Calculated properties

* intermetallic Hf4Pd15In in P4/mmm: DFT (r2SCAN) unscreened plasma energy of free electrons 2.56 eV, least unscreened plasma energy over polarisations 2.22 eV, lowest plasmon 9.61 eV, sunlight absorbed by an opaque piece 45 %, daylight through a 10 nm film 10 %, width of hyperbolic range 0.00 eV
* Ru2AlGe in Fm-3m: DFT (r2SCAN) unscreened plasma energy of free electrons 6.60 eV, lowest plasmon 1.65 eV, width of clear window above plasmon 0.00 eV, sunlight absorbed by an opaque piece 43 %, daylight through a 10 nm film 40 %, mean interband ε2 from 800 to 2500 nm 3.3
* ordered Ba0.5Ca0.5MgAg2 in R-3m: DFT (r2SCAN) unscreened plasma energy of free electrons 5.08 eV, least unscreened plasma energy over polarisations 3.06 eV, lowest plasmon 8.08 eV, plasmonic quality −ε1/ε2 at 633 nm 1.6, sunlight absorbed by an opaque piece 25 %, daylight through a 10 nm film 49 %
* MgSc5Se8 (magnesium scandium selenide) in F-43m: r2SCAN+rVV10 unscreened plasma energy of free electrons 1.90 eV, lowest plasmon 17.35 eV, sunlight absorbed by an opaque piece 78 %, daylight through a 10 nm film 84 %, mean interband ε2 from 800 to 2500 nm 1.2
* Ba2PtGaN (barium platinum gallium nitride) in P2_1/m: r2SCAN+rVV10 unscreened plasma energy of free electrons 2.54 eV, least unscreened plasma energy over polarisations 0.93 eV, lowest plasmon 10.50 eV, sunlight absorbed by an opaque piece 59 %, daylight through a 10 nm film 41 %, width of hyperbolic range 1.15 eV
* ordered Ta0.5Nb0.5SiAs in P4mm: DFT (r2SCAN) unscreened plasma energy of free electrons 2.47 eV, lowest plasmon 20.50 eV, sunlight absorbed by an opaque piece 51 %, daylight through a 10 nm film 21 %, width of hyperbolic range 0.00 eV, mean interband ε2 from 800 to 2500 nm 19
* Ta5Ni4P4 (tantalum nickel phosphide) in I4/m: DFT (r2SCAN) unscreened plasma energy of free electrons 2.54 eV, least unscreened plasma energy over polarisations 2.45 eV, lowest plasmon 22.62 eV, sunlight absorbed by an opaque piece 45 %, daylight through a 10 nm film 22 %, width of hyperbolic range 0.00 eV
* intermetallic Mg3ZnAl in C2/m: DFT (r2SCAN) unscreened plasma energy of free electrons 6.35 eV, least unscreened plasma energy over polarisations 5.77 eV, lowest plasmon 12.10 eV, plasmonic quality −ε1/ε2 at 633 nm 0.89, sunlight absorbed by an opaque piece 20 %, daylight through a 10 nm film 13 %
* Sc6Ru5In in Immm: DFT (r2SCAN) unscreened plasma energy of free electrons 4.10 eV, least unscreened plasma energy over polarisations 3.76 eV, lowest plasmon 11.56 eV, plasmonic quality −ε1/ε2 at 633 nm 0.07, sunlight absorbed by an opaque piece 42 %, daylight through a 10 nm film 33 %
* Sr3Ge2N2 in P2_1/m: DFT (r2SCAN) unscreened plasma energy of free electrons 2.29 eV, least unscreened plasma energy over polarisations 0.50 eV, lowest plasmon 1.32 eV, interband onset 1.71 eV, width of clear window above plasmon 0.39 eV, sunlight absorbed by an opaque piece 69 %
* LaGaSn2 in P4/mmm: DFT (r2SCAN) unscreened plasma energy of free electrons 5.53 eV, least unscreened plasma energy over polarisations 4.52 eV, lowest plasmon 13.43 eV, plasmonic quality −ε1/ε2 at 633 nm 0.81, sunlight absorbed by an opaque piece 26 %, daylight through a 10 nm film 20 %
* intermetallic Zn2Ga5Al4 in P-1: DFT (r2SCAN) unscreened plasma energy of free electrons 10.10 eV, least unscreened plasma energy over polarisations 9.77 eV, lowest plasmon 14.43 eV, plasmonic quality −ε1/ε2 at 633 nm 2.7, sunlight absorbed by an opaque piece 8 %, daylight through a 10 nm film 8 %